- Hg2CuSn in Fm-3m, #225: PET-OMat-S (machine-learned potential) heat of formation 0.3 eV per atom
- HfSe2 (hafnium diselenide), free-standing 2D crystal: PBE me* 0.34 m_0
- orthorhombic nickel monosilicide in Pnma, #62, ε_biax = +1.5% in the (001) plane, all other strains zero: MACE-MPA-0 (machine-learned potential) strain energy Es 6.279 meV atom⁻¹, direction-averaged in-plane stress σip (positive for tension) 5.325 GPa
- ThOs2Ge2 in I4/mmm, #139: r2SCAN+rVV10 N(E) within ~0.2 eV of EF 0.486 states/eV per atom
- CrWN2 in Pmm2, #25, under uniaxial strain of +2% in the [010] direction: PBE volume 9 Å3/atom
- PbSiAs2 in P3m1, #156: optB88-vdW heat of formation 0.1 eV per atom
- In2GaAlO6 in Cm: PBE length of lattice vector a 12.73 Å, length of lattice vector b 3.221 Å, lattice constant c 6.076 Å, theoretical density 5.736 g/cm3, average distance from each atom to its closest neighbor 1.940 Å, interaxial angle β in the conventional cell 101.0 deg
- LaYSc2O6 in P4/mmm, #123: r2SCAN directional harmonic mean hole mass ⟨1/mh*⟩⁻¹ 0.717 m_0